{"compound": "trigonal Ba1 Ca1 Ga4 P4", "space_group": "P-3m1, trigonal", "system": "(11-20)-oriented surface, 5.9 Å thick film", "method": "optB88-vdW", "E_vac − EF [eV]": 3.84}
{"compound": "FeSi-type OsSi", "space_group": "P213", "system": "(001) surface, 7.1 Å film", "method": "GGA-PBEsol", "E_vac − EF [eV]": 4.93}
{"compound": "WReB", "space_group": "Fmmm", "system": "(110) surface, 8.1 Å film", "method": "GGA-PBEsol", "E_vac − EF [eV]": 4.52}
{"compound": "Nb1 Te4 W1", "system": "P(Te) (next to 1 Nb and 2 W) in a sheet, at an equibiaxial in-plane strain of +3%, 1 of every 24 replaced", "method": "GGA-PBE", "remark": "doubtful", "E_vac − EF [eV]": 4.82}
{"compound": "Br2 Ca2 Cu1 O2", "system": "S(Br) in a sheet, on 1 of 8 sublattice sites", "method": "optB88-vdW", "remark": "doubtful", "E_vac − EF [eV]": 5.76}
{"compound": "TiOBr", "space_group": "Pmmn", "system": "sheet, 2 layers", "method": "rev-vdW-DF2", "E_vac − EF [eV]": 5.04}
{"compound": "rock-salt tantalum monocarbide", "system": "(1 1 0)-oriented surface, 4.8 Å thick film", "measured": "TaC (Fm-3m): work function 3.7 eV (in vacuum, approximate)", "method": "GGA-PBE", "E_vac − EF [eV]": 4.22}
{"compound": "trigonal B2 P1 Sb1", "space_group": "P3m1, trigonal", "system": "(11-20)-oriented surface, 5.2 Å thick film", "method": "r²SCAN", "E_vac − EF [eV]": 5.51}
{"compound": "tetragonal Nb1 O4 V1", "space_group": "I41md, tetragonal", "system": "(1 1 0)-oriented surface, 7.0 Å thick film", "method": "r²SCAN", "E_vac − EF [eV]": 5.53}
{"compound": "pyrite-type PtBi2", "space_group": "Pa-3", "system": "(001) surface, 6.8 Å film", "method": "GGA-PBE", "E_vac − EF [eV]": 4.17}
{"compound": "ZrNbN2", "space_group": "P-6m2", "system": "(11-20) surface, 6.1 Å film", "method": "r²SCAN", "E_vac − EF [eV]": 3.83}
{"compound": "CoFe", "space_group": "Cmmm", "system": "(010) surface, 6.0 Å film", "method": "LDA", "E_vac − EF [eV]": 5.25}
{"compound": "tetragonal Cu2 Se2 Tl1", "space_group": "I4/mmm, tetragonal", "system": "(1 0 1)-oriented surface, 7.3 Å thick film", "method": "GGA-PBE", "E_vac − EF [eV]": 5.24}
{"compound": "rhombohedral titanium sesquioxide", "space_group": "R-3c, rhombohedral", "system": "(0001)-oriented surface, 11.5 Å thick film", "measured": "Ti2O3 (R-3c): work function 3.9 eV (single crystal, (10-12) face, UHV cleaved)", "method": "PBEsol+D3(BJ)", "E_vac − EF [eV]": 3.17}
{"compound": "ordered Sn0.5Si0.5", "system": "slab cut parallel to the (100) plane, roughly 11 Å in thickness, outermost Si sites occupied by In", "method": "PBE+rVV10L", "E_vac − EF [eV]": 3.94}
{"compound": "TaNb2CN2", "space_group": "Immm", "system": "(010) surface, 4.4 Å film", "method": "LDA", "E_vac − EF [eV]": 3.61}